DFT results

Sr2AsNbO6 in P4/mmm | DFT-PBEsol | DOS near E<sub>F</sub> (about ±0.2 eV) 0.075 states/eV per atom